Crystal & Case & Functional & Remark & Result \\
\hline
a shorted capacitor of polar (Pca21) Hf0.5Zr0.5O2 (001) between Zr(0001) electrodes & 8 cation planes thick, ordered alloy, hcp Zr strained to fit the film, abrupt single-domain model, polarization counted from cubic fluorite, polarized from bottom to top, with one O moved from the film's outermost layer into the electrode at the top interface, one per 79 Å², neutral cell & r2SCAN+rVV10 & not checked against measurements; the electrode is strained by up to 6.6%; an electrode reconstructed & d(vacancy–nearest Zr) after relaxation 2.08 Å; d(vacancy–nearest O) after relaxation 2.19 Å; d(vacancy–nearest Hf) after relaxation 1.96 Å; optimised nearest-neighbour separation of the displaced oxygen from zirconium 2.19 Å \\
short-circuited Ru(0001)/ZrO2(111)/Ru(0001) capacitor with a polar Pca2_1 film & 6 cation planes thick, hcp Ru strained to fit the film, abrupt single-domain model, polarization counted from cubic fluorite, polarized from bottom to top, with one O vacancy just under cation plane 3 from the bottom (by its place in the cubic fluorite), on a site that is threefold in the bulk, one per 46 Å², neutral cell & r2SCAN+rVV10 & not checked against measurements & d(vacancy–nearest Zr) after relaxation 2.30 Å; d(vacancy–nearest O) after relaxation 2.20 Å \\